Computed values

* monoclinic Zr$_4$Te$_3$Se in Pm: mBEEF (remark: doubtful: the cell and its end members may not have kept one structure) energy of mixing from ZrTe and ZrSe in the Pnma structure 17.52 meV/atom